[hybrid DFT (HSE06)] tetragonal WTiO4 (tungsten titanium oxide) (space group I41md), (110) surface, 7.1 Å thick film: ionization potential (IP) = 4.67 eV